compound & space group & method & result \\
\hline
CuLaSrTe$_2$Se & Cmcm & r2SCAN+rVV10 & effective mass of electrons along the crystallographic a axis 0.37 mₑ; electron effective mass along b 0.82 mₑ; electron effective mass along [001] 0.96 mₑ \\
C$_{12}$H$_{10}$N$_2$O$_3$ & P$\bar{1}$ & r2SCAN+rVV10 & effective mass of electrons at an angle of 4° to the crystallographic b axis 4.8 mₑ; electron mass in a direction 7° away from the perpendicular to the b–c plane 25 mₑ \\
C$_9$H$_3$FMn$_2$O$_6$ & C2/c & r2SCAN+rVV10 & electron effective mass along [001] 2.3 mₑ; effective mass of electrons normal to the (100) plane 9.4 mₑ; electron effective mass along b 9.4 mₑ \\
ordered K$_{0.75}$Na$_{0.25}$Se & Immm & r2SCAN+rVV10 & electron effective mass along b 0.13 mₑ; effective mass of electrons along the crystallographic a axis 2.0 mₑ \\
AgSeO₃ & P1̄ & r2SCAN+rVV10 & effective mass m$_n$* for electrons 10° away from [01$\bar{1}$] 1.4 mₑ; effective mass m$_n$* for electrons 25° away from [011] 3.3 mₑ; electron m* at 21° relative to the a axis 34 mₑ \\
Ag$_2$Ge$_3$Br$_8$ & C2/m & r2SCAN+rVV10 & electron effective mass along b 0.33 mₑ; effective mass of electrons along the crystallographic a axis 0.35 mₑ; effective mass of electrons along the ab-plane normal 1.2 mₑ \\
La2TiO5 & Pnma & DFT (r2SCAN) & electron effective mass along b 1.6 mₑ; electron effective mass along [001] 2.4 mₑ \\
CsSnIF₂ & Pm & r2SCAN+rVV10 & effective mass of electrons at an angle of 8° to the crystallographic c axis 0.34 mₑ; electron effective mass along b 2.3 mₑ; electron mass in a direction 8° away from the perpendicular to the b–c plane 7.4 mₑ \\